First-principles data

crystal; symmetry; case; functional; bulk modulus [GPa]
Ca3AsCl3; #221; in the Ca3PCl3 lattice; LDA; 52
Heusler TiCu2In; #225; -; PET-OMAD-S (machine-learned potential); 125